InGaZnO₄ quenched into the amorphous state at 3 K ps⁻¹, In atom (bonded to 4 O and 1 H; to 5 O without the defect; 1.94 Å from the defect) at interstitial H (charge -1; as H on metal; nearest metals Ga at 1.8 Å, In at 1.9 Å, Ga at 2.6 Å, In at 2.8 Å and Zn at 3.5 Å) / LAK on r²SCAN geometries (remark: such values missed their lab check, which had only other elements; a learned potential made the glass; usually not the lowest form at this charge; includes a lasting rearrangement of the glass) / indium-115 quadrupolar coupling C_Q 218 MHz
bare anatase TiO₂(101) surface, band of the Mo-O stretch of O bonded to Mo and two Ti (mixed with the symmetric Mo-O stretch of O bonded to Mo and Ti; one mode per cell) at the reacting site after the step MoO2Cl* → MoO2* + Cl* (earlier: MoO2Cl2 dissociates at its bond to Cl), 1.2 nm² cell / r²SCAN+rVV10 (remark: not checked against measurements; the product may have lower forms; less sure, as it couples to atoms that were held) / surface-normal component of the infrared intensity per cell 28 km/mol
Pt(CH3)2(CO)2 adsorbed on Si-terminated PtSi(011) (axes b < a < c) precovered with 5.7 I per nm², 1.58 nm² cell / rev-vdW-DF2 (remark: this method missed its lab check on clean surfaces; the surface itself rearranges; it may split as it lands; it binds differently on the clean surface) / coverage-induced change in adsorption energy from the clean surface (positive if weaker) 0.92 eV
amorphous InGaO_x (In/Ga = 3/1), H atom (neighbours In at 1.86 Å (which has 5 O), In at 1.89 Å (5 O); nearest O at 2.26 and 2.58 Å) at an O vacancy with one H 3.2 Å away (charge -1; as H on metal; the missing O was bonded to 4 In; the metals nearest to the vacant site are In at 1.8 Å, In at 1.8 Å, In at 2.4 Å, In at 3.8 Å and In at 3.8 Å) / HSE06 on r²SCAN geometries (remark: such values missed their lab check, which had only other elements; a learned potential made the glass; metals trap two of the electrons, and in HSE06 such forms are almost never as stable as charge +1) / ²H quadrupolar coupling constant (C_Q) 0.050 MHz / electric field gradient asymmetry parameter 0.40
TaCl₅* + Al* → TaCl₄* + AlCl* on Al₃Ta(110) (Al termination, precovered with 17.2 Al per nm²), 1.4 nm² cell / RPBE//rev-vdW-DF2 / ΔEa,app (covered − clean), with gas-phase reference states 0.46 eV
single Pt atom on suspended 1H-MoS₂ monolayer with a 21.8° 5-7 tilt grain boundary having S-S bonds / HSE06+rVV10 on r²SCAN+rVV10 geometries (remark: not checked against measurements; a trap on the path costs more to leave; leaving the opening costs more) / out-of-plane migration barrier through the layer from the landing site 1.07 eV
surface-bound CO₂ on aluminum-terminated NiAl(100) / optB88-vdW//rev-vdW-DF2 (remark: the same calculation in rev-vdW-DF2 missed its lab check) / adsorption energy (negative values indicate binding) -2.22 eV / formation energy w.r.t. H₂O(g) + CH₄(g) + H₂(g) -0.35 eV
dangling bond on an As atom bonded to one Al, one Ga and one In, near the interface of Al₂O₃ with As-terminated In₀.₅Ga₀.₅As(001), 1.1 Å into the In0.5Ga0.5As from interface 1, the upper As-terminated (001) face of In0.5Ga0.5As against Al2O3, total charge 0, reaction: among the atoms of As-H + HF, a step that breaks As-H, Al-O and F-H and forms As-As, O-Al, O-Al, Al-O, Al-O and H-H / r²SCAN + transition-state theory with a kT/h prefactor (remark: one path at one site in one model; a more direct path may be much lower; an end point may not be fully relaxed; may include a change elsewhere in the stack; not checked against measurements) / log10 of the backward rate constant in s⁻¹, including ZPE correction, at 125 °C -5.8 / log10 of the backward rate constant in s⁻¹, including ZPE correction, at 400 °C 2.1
hydroxylated monoclinic ZrO2(-111), with 4.5 bridging OH per nm², surface O atom (bonded to 3 Zr, and to Si of the adsorbate; 0.8 Å below the adsorbate-free surface's top heavy atom) beside intact adsorbed SiHCl3, coverage 0.75 per nm² / r²SCAN on r²SCAN+rVV10 geometries (remark: at best metastable, as a reacted form is lower; a bond of the surface opens) / atoms-in-molecules (AIM) charge on O in the ground state -1.48 e / Bader charge on O in the core-hole state, including the charge of the hole -0.91 e
Hf diffusion along the Σ7 (21-30)[0001] symmetric tilt grain boundary in hcp Ru / GGA-PBEsol (remark: the same calculation in r2SCAN missed its lab check) / segregation energy relative to the most stable site in bulk Ru (negative = favourable) -2.04 eV
added Mg atom in a-SiOCN (11% H), charge +2, Fermi level at mid-gap, mean over cells' lowest sites / HSE06 on r²SCAN geometries (remark: not checked against measurements; the glass is a bond-switching model) / solution energy relative to a free Mg atom -1.17 eV
Nb1 Si2 [P6₂22], Hᵢ migration, no tunneling, direction unspecified / r²SCAN + harmonic transition-state theory (remark: not checked against measurements) / deuterium-to-hydrogen diffusivity ratio at 100 °C 0.75 / deuterium-to-hydrogen diffusivity ratio at 400 °C 0.74 / deuterium-to-hydrogen diffusivity ratio at 800 °C 0.73
C1 Si1 [P6₃mc], substitutional Mo on the Si site at the Si-core 30° Shockley partial in the basal plane, 4H polytype, Burgers vector 1/3⟨1-100⟩, line along ⟨11-20⟩, glide plane (0001), core structure: glide set, with its core atoms paired along the line, one defect per 12.3 Å of line / HSE06 on r²SCAN geometries (remark: not checked against measurements) / thermodynamically stable defect charge state at the core, midgap Fermi level 0.00 e / ground-state charge of the defect in bulk material away from the dislocation, EF at the middle of the band gap 0.00 e / Fermi level above the bulk VBM at which the defect at the core changes between charge states +1 and 0 1.28 eV / Fermi level above the bulk VBM at which the defect at the core changes between charge states 0 and -1 2.70 eV / (+2/+1) transition level above the bulk valence band maximum for the defect in bulk material 0.54 eV / (+1/0) transition level above the bulk valence band maximum for the defect in bulk material 1.19 eV
beta-Ga₂O₃, complex of Li substituting for Ga and S substituting for O (Li_Ga–S_O), charge +1, spin 1/2, on the Ga site with 4 O at a mean 1.84 Å and the O site with 3 Ga at a mean 1.91 Å, about C1 symmetry, nucleus: Ga with 5 O at 1.93 to 2.07 Å and 1 S at 2.38 Å, 2.38 Å from the atom with the most spin / r²SCAN on HSE06 geometries (remark: this charge is never the stable one) / atomic spin population (Voronoi partitioning) -0.005 electrons
bond scission of adsorbed AlF₃ that gives AlF₂* and F* on platinum (111) / optB88-vdW//rev-vdW-DF2 (remark: the same calculation in rev-vdW-DF2 missed its lab check) / forward barrier Ea,fwd, referenced to the adsorbed reactant 1.27 eV / TS energy vs. gas-phase reactant 0.20 eV
interstitial B near the interface of amorphous SiO2 on amorphous InGaZnO4, 0.6 Å into the amorphous SiO2 from interface 2, bonded to 3 O at charge +3, bonded to 3 O at charge +1 / TASK (remark: one site in one model; shallow levels aren't counted; includes a wider rearrangement of the stack; the defect moves or rebonds away from this site) / charge state stable throughout the band gap of amorphous InGaZnO₄ 3 e